According to PBE, ordered Ga0.5Al0.5N [P3m1] (-1.5% equibiaxial strain in (11-20)) has an average electron effective mass of 0.23 m₀. At the vdW-DF-C09 level, WMo3S8 [Cm] (remark: doubtful) shows an average electron effective mass of 0.61 m₀. According to LDA, ordered In0.2Ga0.8N [R3m] has an average electron effective mass of 0.13 m₀. At the PBE level, Cu2GaAlO4 [P-3m1] shows an average electron effective mass of 0.56 m₀. At the PBE level, K2Zn3P2Br2 [Ima2] (+4.5% shear strain between [001] and [100]) shows an average electron effective mass of 0.28 m₀. At the PBEsol level, Ga2AlBAs4 [Cm] shows an average electron effective mass of 0.31 m₀. According to PW91, ordered Ga0.5Al0.5As [Cm] (-1.6% axial strain in the [100] direction) has an average electron effective mass of 0.08 m₀. According to rSCAN, Sr2ZrSnO6 [I4/m] (+1.5% equibiaxial strain in (001)) has an average electron effective mass of 0.52 m₀. According to PBE+D3(BJ), Li2Nb4O11 [C2/m] (at p = 6 GPa) (remark: doubtful) has an average electron effective mass of 1.20 m₀. At the r²SCAN level, Mg2CdZnS4 [P3m1] shows an average electron effective mass of 0.23 m₀. At the PBE level, Sc2InN3 [P-3m1] (-1% axial strain in the [0001] direction) shows an average electron effective mass of 0.53 m₀. According to PBEsol+D3, MgB2Br8 [P-3m1] (remark: doubtful) has an average electron effective mass of 0.85 m₀.